compound, space group, case, theory, result, experimental value
MgZnSn2O6, "R3, #146", (0001) in-plane biaxial strain of -2.4%, DFT (PBEsol), cell volume per atom 11 Å^3/atom, -
Pb5S3Te2, "R-3m, #166", "ε_biax = +1.6% in the (0001) plane, all other strains zero", DFT (PBE), calculated band gap 0.7 eV, -
potassium yttrium tetrafluoride, "R-3m, #166", -, PET-MAD-S 1.6 (machine-learned potential), compression modulus 57 GPa, -
PbCd5S2Se4, "Cm, #8", uniaxial [010] strain of -1.5%, PBE0, "calculated direct gap Eg,dir 2.839 eV", -
BiSb3S6, -, "sheet, -0.8% biaxial strain in its plane", PBE+D3(BJ), energy relative to the unstrained structure 1.039 meV atom⁻¹; mean in-plane stress (σxx + σyy)/2 (negative in compression) -0.793 N/m, -
CrMoN2, P3m1, -2% uniaxial strain along [1-100], DFT-LDA, density of states within about 0.4 eV of the Fermi energy 0.543 states/eV per atom, -
InAlP2, "P3m1, #156", uniaxial [1-100] strain of +2%, DFT (PBEsol), cell length a 4.063 Å; unit-cell edge length c 19.60 Å; mass per unit volume 3.672 g cm⁻³; ⟨dNN⟩ 2.430 Å; shortest In–neighbor distance in the first coordination shell 2.502 Å; largest In–ligand distance in the first coordination shell 2.548 Å, -
Ga4AlAs5, I-4, -, mBJ, calculated band gap 1.8 eV, "Al0.2Ga0.8As (alloy, F-43m): band gap = 1.76 eV (film, low temperature, -400 mV bias, photocurrent onset)"
IrNi3Si8, R-3m, -1.2% biaxial strain in the (0001) plane, DFT (PBE), cell length a 3.862 Å; unit-cell edge length c 38.52 Å; mass per unit volume 5.938 g cm⁻³; ⟨dNN⟩ 2.361 Å; shortest Ir–neighbor distance in the first coordination shell 2.421 Å; largest Ir–ligand distance in the first coordination shell 2.484 Å, -
Ba2LaNbO6, "C2/m, #12", -, DFT (PBEsol), cell length a 10.43 Å; b-axis length 6.040 Å; unit-cell edge length c 6.132 Å; mass per unit volume 6.325 g cm⁻³; ⟨dNN⟩ 2.168 Å; angle β between the conventional lattice vectors a and c 125.0 °, -
hexagonal rhenium diboride, "P63/mmc, #194", uniaxial [1-100] strain of +1%, DFT (PBEsol), avg. transverse strain εT -0.167 %, -
HfTi3O8, "Cmmm, #65", (001) in-plane biaxial strain of +0.5%, GFN1-xTB (tight binding), calculated band gap 1.5 eV, -